We ran ωB97X-D3(BJ) on the transition state of the gas-phase silylation MoO2F2 + SiH2Cl2 → MoO2(SiHCl2)F + HF (singlet path) and found that its Mo-F distance (breaking bond) is 2.11 angstrom, its Mayer bond order for the Mo-F bond being cleaved is 0.39, its H-Si distance (breaking bond) is 1.86 angstrom, its Mayer bond order for the H-Si bond being cleaved is 0.28, its forming Mo–Si bond length is 2.74 angstrom and its Mo–Si Mayer bond order (forming bond) is 0.62.

We ran DFT-r2SCAN on carbon solute at the Σ3[1-10](111) symmetrical tilt grain boundary in body-centered cubic niobium (lowest-energy site, one solute atom per 0.76 nm²) (remark: a lower structure of the clean boundary exists) and found that its smallest C-Nb spacing around the C solute is 2.15 angstrom, its net Bader charge of the C solute is -1.85 e and its volume of the Voronoi polyhedron around the C solute is 10.7 Å^3.

When gaseous SiH3(NsBu2) is calculated with PBE0-D3(BJ), the electric dipole moment is 1.30 D, the HOMO eigenvalue is -6.19 eV, the computed H-L gap is 5.99 eV, the ZPE is 728.0 kJ/mol, the S°(298 K) is 487 J/(mol K) and the wavenumber of the strongest IR-active mode in the harmonic approximation is 971 cm⁻¹.

When dissociation of adsorbed SiHBr3 into SiHBr2* and Br* on Si-terminated Mo3Si(110) is calculated with rev-vdW-DF2 (remark: not checked against measurements), the energy of reaction with all species adsorbed separately is -1.38 eV.

We ran DFT-HSE06 on Mn on the Si site (Mn_{Si}) in 4H-silicon carbide (space group P6_3mc) (4H polytype, charge -1, spin 2, on the quasi-cubic site of Si, about Cs symmetry, nucleus: Si with 4 C at 1.87 to 1.91 Å, 3.1 Å from the atom with the most spin, mean of 3 alike) and found that its spin density integrated over the atom's Voronoi cell is 0.017 electrons, its atomic s spin population ρs (PAW sphere) is 0.004 electrons, its atomic p spin population ρp (PAW sphere) is 0.006 electrons and its atomic d spin population ρd (PAW sphere) is 0.002 electrons.

When Pd on Al's site in Al (space group Fm-3m) is calculated with DFT-r2SCAN, the defect relaxation volume (216-site supercell) is -3.8 Å^3 and the separation between the defect atom and its nearest Al neighbour is 2.80 angstrom.

When Ni solute in Al3Sc (scandium trialuminide) (space group Pm-3m) (Δμi ≤ 0 and vacancy E_f ≥ 0 as the only bounds on the rich limits, no limits from other compounds) is calculated with DFT-r2SCAN (remark: this method missed its lab check), the equilibrium activation energy for diffusion by the Al vacancy mechanism, relative to its most stable site (Al-rich limit) is 2.82 eV and the activation energy for Al-vacancy-mediated diffusion at equilibrium under Sc-rich conditions, referenced to the most stable site is 2.17 eV.

When Mo(CO)6 adsorbed on a full inhibitor layer of 1,3-dimethylimidazol-2-ylidene (bound by IMe → C5H7N2* + ½ H2; 3.4 per nm²), less one molecule per cell, on W (110), bare (surface cell area 1.48 nm², p = 10 Pa) is calculated with transition-state theory on r2SCAN+rVV10 (remark: not checked against measurements; the adsorbed molecule has taken so much charge that it has all but reacted; with estimated vibrations), the log10 of the equilibrium fractional coverage by the intact molecule at 250 °C, ignoring reactions is 0.0.

When Cu_4 on the (101) face of α-cristobalite SiO2, single silanol number 4.9 OH/nm² (before reaction with the surface) is calculated with DFT-PBEsol (remark: the same calculation in r2SCAN+rVV10 missed its lab check; the flat form isn't level), the energy of the heaped or upright form less the flat-lying form is 0.21 eV.

When Ag2BiO3 (space group Pnna) (relaxed using the r2SCAN functional, a the shortest axis and c the longest) is calculated with r2SCAN with spin–orbit coupling (remark: its Fermi surface is small, so slight doping could change this greatly), the ballistic conductance per unit area across the (111) plane is 0.0396 ×10¹⁵ S/m².

When CBr2⁻ formation by electron attachment to gas-phase CClBr2 with loss of a neutral chlorine atom is calculated with B2GP-PLYP-D3(BJ)//ωB97X-D3(BJ) (remark: not checked against measurements), the thermodynamic threshold (T = 0 K) is 1.02 eV.

When a vacancy of O next to interstitial H in monoclinic HfO2 (space group P21/c) (charge -2, spin 1/2, on the O site with 4 Hf at a mean 2.20 Å, about C1 symmetry, nucleus: O with 4 Hf at 2.11 to 2.27 Å, 2.27 Å from the atom with the most spin) is calculated with r2SCAN on HSE06 geometries, the spin density integrated over the atom's Voronoi cell is 0.039 electrons.

We ran HSE06 band edges on the r2SCAN+rVV10 line-up on a short-circuited Mo(110)/wurtzite Al0.67Sc0.33N(0001)/Mo(110) capacitor (8 cation planes thick, ordered alloy with zigzag chains of the rarer cation, bcc Mo strained to fit the film, abrupt single-domain model, with 2/3 N added for each outermost cation at its top interface, polarized toward the top interface) (remark: this method missed its lab check) and found that its φBn at the interface where P points from the electrode into the film is 1.40 eV, its φBn at the interface where P points from the film into the electrode is 1.98 eV, its Schottky barrier for holes ΦBp (P away from the contact) is 2.87 eV and its depth of the valence-band maximum below the electrode Fermi level (P toward the interface) is 2.30 eV.

When an In atom (neighbours O at 2.10, 2.12, 2.18, 2.20, 2.26 and 2.38 Å; nearest metal Ga at 2.95 Å; 4.54 Å from the defect) at an O vacancy holding one H (charge 0; as H on metal; the missing O was bonded to 3 Ga; nearest metals Ga at 1.7 Å, Ga at 1.8 Å, Ga at 2.2 Å, Ga at 3.4 Å and Ga at 3.5 Å) in amorphous In-Ga oxide (In:Ga = 1:5) is calculated with DFT-r2SCAN (remark: a learned potential made the glass; it may ionize in a larger cell; this form is never the stable one in HSE06), the s contribution to the local spin moment in the PAW sphere is 0.003 electrons, the p-electron spin moment of the atom within its PAW sphere is 0.001 electrons and the nd↑ − nd↓ in the atom's PAW sphere is 0.000 electrons.

We ran DFT-HSE06 on H interstitial in 2:1:3 (In:Ga:Zn) amorphous In-Ga-Zn oxide (number of atoms: 162, sample index: 7, Fermi level: CBM, reference: ½H2) (remark: a learned potential made the glass; not checked against measurements) and found that its defect formation energy at the lowest-energy site, q = +1 is -1.02 eV and its formation energy at the most stable site in charge state -1 (hydride only at charge -1) is 0.79 eV.

We ran DFT-PBEsol on (In, La)-codoped w-AlN with In on 8.33% and La on 8.33% of cation sites (relaxed lattice parameters and positions (zero stress), one Al40In4La4N48 SQS, no configurational averaging) (remark: the same calculation in r2SCAN+rVV10 missed its lab check) and found that its high-frequency relative permittivity ε∞ perpendicular to c is 5.36 and its high-frequency relative permittivity ε∞ along c is 5.51.